Computed values

## Ag1 Bi3 Br2 O4 (space group Amm2), Sn on the Bi site (site 2 of 3), 1 of 9 replaced
DFT (PBEsol) results
remark: doubtful: it relaxed to a cell whose proportions differ from the given one's by over 8%
energy of substitution: 0.51 eV

## Au1 Sb2 Sn1 (space group I-42d), In on the Sn site, 1 of 8 replaced
DFT (PBEsol) results
energy of substitution: 0.14 eV